DFT results

Compound  Case  Functional  Remark  Result
H/Si(110) at a coverage of one H on every top-layer Si atom  etch step (*Si)(*SiH)2SiF + HF(g) + NH3(g) → (*Si)(*SiH)SiF2 + *SiH2 + NH3(g) (HF breaking the Si-Si chain bond, with NH3 as the proton's relay), 1.25 nm² supercell  HSE06-D3(BJ)//r2SCAN+rVV10  not checked against measurements  combined adsorption energy E$_{ads}$ of both molecules in the pre-reaction complex (negative if favourable) -0.94 eV; net energy change from isolated reactants to isolated products -0.24 eV; reaction energy from separated reactants to adsorbed products -0.51 eV; desorption energy of the gas-phase product 0.27 eV
hydroxylated α-quartz SiO$_2$(0001) with 9.7 geminal silanols per nm²  etch step (*O)2Si(OH)2 + HF(g) + NH3(g) → (*O)SiF(OH)2 + *OH + NH3(g) (HF breaking the Si-O back bond, with NH3 as the proton's relay), surface unit cell of 1.44 nm²  RPBE//r2SCAN+rVV10  not checked against measurements  combined adsorption energy of the two reactant molecules before reaction (negative = exothermic) -0.76 eV; energy of reaction between the separated reactants and the separated products 0.86 eV; reaction energy from the separated reactants to the separated products, at the best site found 0.05 eV; reaction energy from the separated reactants to the adsorbed products, before desorption 0.78 eV
Si$_{0.5}$Ge$_{0.5}$(100)(2×1) with two H per dimer (one on each atom)  etch step (*Si)Si(OH)3 + H2O(g) + H2O(g) → *SiH + H2O(g) + Si(OH)4(g) (H2O breaking the last Si-Si back bond, with a second H2O as the proton's relay; once the site has reacted with 2 H2O), reactant geometry at the Si center: r(Si-O) = 1.63, 1.64, 1.65 Å, r(Si-Si) = 2.36 Å, the 2.36 Å bond dissociates, in-plane cell area 1.22 nm²  HSE06-D3(BJ)//r2SCAN+rVV10 with a CCSD(T) cluster correction  not checked against measurements; one random arrangement of the alloy  combined adsorption energy E$_{ads}$ of both molecules in the pre-reaction complex (negative if favourable) -0.87 eV
Ge(100)-(2×1):H with one H per dimer atom  etch step (*Ge)2(*GeH)GeF + HF(g) + NH3(g) → (*Ge)(*GeH)GeF2 + *GeH + NH3(g) (HF breaking the Ge-Ge back bond, with NH3 as the proton's relay), 1.28 nm² supercell  r2SCAN+rVV10  not checked against measurements  combined adsorption energy E$_{ads}$ of both molecules in the pre-reaction complex (negative if favourable) -1.27 eV; net energy change from isolated reactants to isolated products -0.01 eV; reaction energy from separated reactants to adsorbed products -0.36 eV; desorption energy of the gas-phase product 0.35 eV
AlN (0001) face bearing NH$_3$ on one in four first-layer Al atoms and NH$_2$ on all the others  etch step *Al + *NH2 + HCl(g) + H2O(g) → *Al-Cl + H2O(g) + NH3(g) (HCl turning NH2 into NH3, with H2O as the proton's relay), surface unit cell of 1.00 nm²  ωB97M-V//r2SCAN+rVV10  not checked against measurements; the polar slab has an unscreened field  combined adsorption energy of the two reactant molecules before reaction (negative = exothermic) -0.76 eV; energy of reaction between the separated reactants and the separated products -1.13 eV; reaction energy from the separated reactants to the adsorbed products, before desorption -1.77 eV; total desorption energy of both gaseous products 0.63 eV
fluorinated monoclinic HfO2(001), with 7.6 bridging F per nm²  etch step *HfF2 + *O + HF(g) + HF(g) → *HfF2-F + *O-H + HF(g) (HF splitting its H-F bond over HfF2 and O, with a second HF as the proton's relay), 1.06 nm² cell  rev-vdW-DF2//r2SCAN+rVV10  not checked against measurements; the surface is metastable, as it has a lower form  combined adsorption energy of the two reactant molecules before reaction (negative = exothermic) -1.36 eV; energy of reaction between the separated reactants and the separated products -1.43 eV; reaction energy from the separated reactants to the adsorbed products, before desorption -1.99 eV; desorption energy (E$_{des}$) of the gas-phase product 0.56 eV
hydroxylated (0001) face of α-phase Al$_2$O$_3$ carrying 15.3 × 10¹⁴ bridging OH/cm²  etch step *Al + *OH + HF(g) + NH3(g) → *Al-F + H2O(g) + NH3(g) (HF turning OH into H2O, with NH3 as the proton's relay), surface unit cell of 1.37 nm²  r2SCAN+rVV10  not checked against measurements  combined adsorption energy of the two reactant molecules before reaction (negative = exothermic) -1.34 eV; reaction energy from the separated reactants to the separated products, at the best site found -0.74 eV
β-Si$_3$N$_4$ (0001) surface with NH$_2$ and NH densities of 6.0 and 6.0 nm⁻², respectively  reaction N-Hf(NMe2)3* + NH3 + NH3 → N-Hf(NH2)(NMe2)2* + HNMe2 + NH3 (co-reactant's ligand exchange; following N-H* + Hf(NMe2)4 → N-Hf(NMe2)3* + HNMe2; the grafted Hf is bonded to one NH and one NH2 of the surface), surface cell area 1.50 nm²  rev-vdW-DF2//r2SCAN+rVV10  not checked against measurements  ΔE$_{coads}$, both molecules before reaction, negative means bound -1.01 eV; E(separated products) − E(separated reactants) 0.11 eV; reaction energy at the most stable site found, from separated reactants to separated products -0.05 eV; reaction energy from separated reactants to adsorbed products, before desorption -0.41 eV; total desorption energy of the two gaseous products 0.52 eV
amorphous InGaZnO4 with 6.9 OH per nm²  etch step *In + *OH + HCl(g) + H2O(g) → *In-Cl + H2O(g) + H2O(g) (HCl turning OH into H2O, with H2O as the proton's relay, with its Cl going to In), 1.16 nm² cell  rev-vdW-DF2//r2SCAN+rVV10  not checked against measurements; one patch of a glass that a learned potential made; the surface is metastable, as it has a lower form  combined adsorption energy of the two reactant molecules before reaction (negative = exothermic) -0.90 eV; energy of reaction between the separated reactants and the separated products -0.97 eV; reaction energy from the separated reactants to the adsorbed products, before desorption -2.00 eV; total desorption energy of both gaseous products 1.03 eV
GaN (0001) face bearing H$_2$O on one in four first-layer Ga atoms and OH on all the others  etch step *Ga + *OH + HF(g) + H2O(g) → *Ga-F + H2O(g) + H2O(g) (HF turning OH into H2O, with H2O as the proton's relay), surface unit cell of 1.05 nm²  HSE06-D3(BJ)//r2SCAN+rVV10  not checked against measurements; other bonds change too; the polar slab has an unscreened field; the surface is metastable, as it has a lower form  combined adsorption energy of the two reactant molecules before reaction (negative = exothermic) -1.35 eV
GaAs(110), with one OH on each top Ga and one H on each top As  etch step *Ga + *OH + HF(g) + H2O(g) → *Ga-F + H2O(g) + H2O(g) (HF turning OH into H2O, with H2O as the proton's relay), 1.35 nm² cell  HSE06-D3(BJ)//r2SCAN+rVV10  not checked against measurements; the surface is metastable, as it has a lower form  combined adsorption energy of the two reactant molecules before reaction (negative = exothermic) -1.30 eV; energy of reaction between the separated reactants and the separated products 0.08 eV; reaction energy from the separated reactants to the separated products, at the best site found -0.35 eV; reaction energy from the separated reactants to the adsorbed products, before desorption -1.36 eV